Simulation summary

Calculations on ruthenium deposition on Ru(10-15) via successive (η6-PhEt)Ru(η4-butadiene) and H2 thermal ALD half-cycles (doses: 10 Pa for 2 s then 100 Pa for 10 s, with 5 s purges, PhEt: ethylbenzene) with a mean-field microkinetic model on optB88-vdW//rev-vdW-DF2 (worse than guessing on published processes) (remark: this model missed its lab check; every site acts as a step edge in the model; the precursor already loosens a ligand as it lands; the model has no sink for the precursor's carbon, so any that stays limits growth; self-limited growth, with solid C favoured) yield a net growth per cycle (GPC) of Ru at 300 °C of 1.0 atoms/nm².

With a mean-field microkinetic model on rev-vdW-DF2 (worse than guessing on published processes), we obtain for thermal ALD of RuSi on Ru/Si-terminated CsCl-type RuSi(110) from RuCp2, then SiCl4, then H2 (doses: 10 Pa for 2 s then 100 Pa for 10 s then 100 Pa for 10 s, with 5 s purges) (remark: this model missed its lab check; growth from the precursor alone may be false; the model has no sink for the precursor's carbon, so any that stays limits growth; no growth of RuSi; that may be false, as this functional puts deposition too far uphill; not yet steady) a net growth per cycle (GPC) of Ru at 100 °C of 0.00 atoms/nm² and a net growth per cycle (GPC) of Si at 100 °C of 0.00 atoms/nm².